Simulation summary

rev-vdW-DF2 run on solid Os(C9H12)(C6H10)(CO) (C9H12 has SMILES C1=CC2CC=CC(C1)C2, C6H10 has SMILES C=C(C)C(=C)C), hypothetical P-1 molecular crystal with 2 formula units in the primitive cell, packing taken from the Ru analog (remark: this method missed its lab check on differences between like compounds; probably too high, as the crystal has no thermal expansion or disorder) finished: entropy change from crystal to vapour at 298 K and a pressure of 1 bar = 213 J/(mol K)
r2SCAN+rVV10 run on (10-10) surface of AlN with one OH group bonded to each outermost aluminum and one hydrogen atom to each outermost nitrogen, band of the O-H stretch of weakly hydrogen-bonded OH bonded to Al (4 modes per cell) at the reacting site before the step O-H* + MoO2Cl2 → O-MoO2Cl* + HCl, supercell cross-section 0.9 nm² (remark: rough for a hydrogen-bonded group) finished: anharmonic vibrational frequency in the Morse approximation = 3560 cm-1
PBEsol on HSE06 geometries run on monoclinic zirconium(IV) oxide (No. 14), Cl–Ta complex (Cl_O–Ta_Zr), charge -1, spin 1/2, on the O site with 3 Zr at a mean 2.09 Å, about C1 symmetry, nucleus: O with 2 Zr at 2.06 to 2.13 Å and 1 Ta at 2.09 Å, 2.09 Å from the atom with the most spin (remark: this charge is never the stable one; the sign means little, as η is near 1) finished: quadrupolar coupling constant χ of oxygen-17 = -1.47 MHz
DFT-LDA run on antiparallel-stacked CdI2 bilayer (interlayer sliding, AbC AcB → AbC BaC), stacking written from the bottom layer up, anion sites capitalized (remark: not checked against measurements) finished: in-plane lattice constant held at the single-layer value = 4.147 angstrom, change in the electrostatic potential jump, upper minus lower vacuum = -18.7 mV, out-of-plane 2D switchable polarisation (magnitude of ΔPz/2) = 0.083 pC/m, sliding energy barrier = 17.76 meV per unit cell, area-normalised energy barrier to interlayer sliding = 1.193 meV/Å², theoretical shear strength for interlayer slip = 256 MPa
HISS run on Ga vacancy near the interface of SiO2 on polar GaN, depth 6.0 Å in GaN, interface 1 = Ga-polar (0001) GaN meeting SiO2, 4 N nearest neighbours (remark: one site in one model; shallow levels aren't counted; the defect moves or rebonds away from this site) finished: stable charge state at the VBM of GaN = 4 e, stable charge state for the Fermi level at the GaN conduction band minimum = -3 e
r²SCAN run on rhombohedral LaAlO3 (R-3c), Fe on Al's site, in its lowest form at each charge (remark: the spin is unsure; not checked against measurements) finished: (+/0) defect level above the top of the valence band = 1.04 eV
r2SCAN+rVV10 run on (0001) surface of β-Si3N4 bearing 6.0 NH2 and 6.0 NH per square nanometer, band of the bend of CH bonded to two C and Ru (mixed with the C-C stretch of CH bonded to two C and Ru; the highest in wavenumber of 4 such; 2 modes per cell) at the reacting site after the step N-H* + RuCp2 → N-Ru(C5H5)* + CpH, supercell cross-section 1.5 nm² (remark: not checked against measurements; the product may have lower forms) finished: infrared intensity per cell for polarization perpendicular to the surface = 0.7 km/mol
ωB97M-V//r2SCAN+rVV10 run on acetylacetone (enol) adsorbed on GaAs(100)-(2×2), ending in As-S pairs, adsorbed as the whole molecule, 0.78 per square nanometre (remark: not checked against measurements) finished: E_slab+ads − E_slab − E_ads,free = -0.94 eV
RPBE//rev-vdW-DF2 run on HCOOH(ads) → COOH(ads) + H(ads) on Ir(111) at a PF3 precoverage of 2.9 nm⁻², cell cross-section 1.03 nm^2 (remark: any barrier to entering the layer is left out) finished: apparent activation barrier, referenced to the gas-phase reactant = 0.77 eV
HSE06 at r2SCAN's lattice run on gallium(III) antimonide (GaSb), O at the Sb position (O_Sb), C3v-symmetric defect, net charge +1 finished: O–Ga separation averaged over 3 neighbours of the defect's oxygen atom (64-site supercell, single-k-point sampling) = 2.025 angstrom
HSE06 on r2SCAN geometries run on amorphous indium gallium zinc oxide with an atomic ratio of In:Ga:Zn = 2:1:2, O atom (bonded to 2 In, 1 Ga and 1 Zn; 3.94 Å from the defect) at interstitial H (charge -1; as H on metal; nearest metals In at 1.8 Å, Zn at 1.9 Å, Ga at 2.7 Å, Zn at 2.8 Å and In at 3.6 Å) (remark: such values missed their lab check; a learned potential made the glass; usually not the lowest form at this charge; includes a lasting rearrangement of the glass) finished: ¹⁷O QCC (C_Q) = 2.78 MHz
HSE06 ΔSCF on r2SCAN geometries run on amorphous indium gallium zinc oxide with an atomic ratio of In:Ga:Zn = 1:1:4, Ga atom (neighbours O at 1.81, 1.82, 1.85 and 1.87 Å; nearest metal Zn at 3.10 Å), pristine, quenched model 6 (remark: not checked against measurements; a learned potential made the glass) finished: Ga 2p XPS binding energy shift vs. the mean over Ga atoms in the defect-free film = -0.42 eV
r2SCAN-D4//ωB97X-D3(BJ) run on the gas-phase dissociative ionization e⁻ + CoCp(PF3) → CoCp + PF3⁺ + 2 e⁻ (remark: not checked against measurements) finished: thermochemical onset at 0 K = 13.33 eV
r2SCAN+rVV10 run on clean Si0.5Ge0.5(100)-p(2×2) with buckled dimers, surface Si atom (bonded to Si and 2 Ge, and to F of the adsorbate; 0.4 Å below the adsorbate-free surface's top heavy atom) beside reacted SF6 (split into F3S (on Ge), F (on Ge) and 2 × F (on Si)), surface coverage 0.82 nm⁻² (remark: one random arrangement of the alloy; other products may be lower) finished: silicon–silicon bond length = 2.36 angstrom, shortest Si-Ge bond distance = 2.39 angstrom, distance from Si to its farthest bonded Ge neighbor = 2.46 angstrom, Si–F(ads) bond length = 1.60 angstrom
r2SCAN-D4//ωB97X-D3(BJ) run on gas-phase protolysis of the iridium amidinate Ir(Me-amd)(CO)2 by HCOOH to give Ir(HCOO)(CO)2 + HMe-amd, HMe-amd: N,N'-dimethylacetamidine, Me-amd: N,N'-dimethylacetamidinate (remark: the same calculation in ωB97M-V missed its lab check on activation energies; the saddle lies below the separated products) finished: ΔH‡(298 K) relative to separated reactants on the singlet surface = 10.1 kJ/mol
r2SCAN+rVV10 run on Si(110) surface with each topmost Si atom bonded to one H atom, etch step (*Si)SiF3 → *SiF + SiF2(g) (SiF2 leaving; once the site has reacted with 2 HF), supercell cross-section 1.25 nm² (remark: this method missed its lab check on barriers; a lower path may exist) finished: Ea = 1.85 eV
HSE06 on r2SCAN geometries run on amorphous Ga-Zn-O with Ga:Zn = 2:1, O atom (bonded to 1 Ga and 2 Zn; 2.91 Å from the defect) at an O vacancy with one H 2.3 Å away (charge -1; as H on metal; the missing O was bonded to 2 Ga and 1 Zn; the metals nearest to the vacant site are Zn at 1.2 Å, Ga at 1.7 Å, Ga at 2.5 Å, Ga at 3.0 Å and Ga at 3.1 Å) (remark: such values missed their lab check; a learned potential made the glass; metals trap two of the electrons) finished: ¹⁷O QCC (C_Q) = 4.62 MHz
rev-vdW-DF2 run on CHCHCHCHCCH adsorbed on the Hf/N termination of HfN(100) finished: net atoms-in-molecules (AIM) charge of the adsorbate = -1.82 e, work function shift on adsorption at 1 adsorbate per 1.03 nm² = 0.60 eV, maximum harmonic vibrational wavenumber of the adsorbate = 3007 cm-1
r²SCAN run on amorphous In-Zn-O with In:Zn = 1:1, Zn atom (bonded to 4 O; 3.37 Å from the defect) at an O vacancy holding one H (charge +1; as H on metal; the missing O was bonded to 1 In and 2 Zn; nearest metals Zn at 1.7 Å, Zn at 1.9 Å, In at 2.2 Å, Zn at 3.3 Å and Zn at 3.5 Å) (remark: such values missed their lab check; a learned potential made the glass) finished: nuclear quadrupole coupling constant C_Q of ⁶⁷Zn = 25.2 MHz, ηQ = 0.60
HISS run on magnesium monoxide (MgO), Tc at the Mg position (Tc_Mg), overall spin moment 2 μB when the defect charge is +3, 3 μB when it is +2 finished: mass-weighted structural difference ΔQ = (Σ mi ΔR_i²)^½ between charge states +3 and +2 = 1.05 amu^½ Å, largest atomic displacement between the +3 and +2 charge states = 0.09 angstrom
transition-state theory on r2SCAN+rVV10 run on amorphous SiO2 with 4.1 OH groups per square nanometer, reaction O-H* + O-SnBr3* → (O)2SnBr2* + HBr (later ligand exchange; following O-H* + SnBr4 → O-SnBr3* + HBr; the grafted Sn is bonded to one O of the surface), periodic surface cell, 1.45 nm² (remark: this method missed its lab check on barriers; one patch of a glass that a learned potential made) finished: log10 of the rate constant in s⁻¹ at 100 °C = -2.1, log10 of the rate constant in s⁻¹ at 200 °C = 0.9, log10 of the rate constant in s⁻¹ at 300 °C = 2.9, log10 of the rate constant in s⁻¹ at 400 °C = 4.3
a collision-limit estimate on ωB97M(2)//PBE0-D3(BJ) run on gas-phase reaction BMe2(SiH3) → BMe2 + SiH3 (remark: not checked against measurements) finished: log10 k∞ (s⁻¹), upper bound, 200 °C = -20.4, log10 k∞ (s⁻¹), upper bound, 300 °C = -13.6, log10 k∞ (s⁻¹), upper bound, 400 °C = -8.9
ωB97M-V/SMD//B3LYP-D4 run on first intermediate in the aqueous cleavage of the Si-O bond of Si(OH)3-OH by H3PO4, 2 further explicit waters, etchant at 1 mol/L, associative path; at this point: adduct finished: WBI of the Si–O bond to the leaving group = 0.65, IAO-derived charge of the silicon center = 1.89 e, charge of the departing O atom in the intrinsic atomic orbital basis = -0.87 e
r2SCAN+rVV10 on rescaled rev-vdW-DF2 geometries run on one substitutional H in the first layer of Ni(111) in its ferromagnetic state, side-of-vacancy site for H, vacancy formation energy included (remark: the same calculation in rev-vdW-DF2 missed its lab check on pure metals; metastable, as the impurity lies lower away from the site) finished: defect formation energy of substitutional H at Ni site, referenced to gaseous ½ H2 and ferromagnetic elemental Ni = 0.76 eV, energy change on moving the impurity to this site from an equivalent site 4.0 Å below the surface = -0.73 eV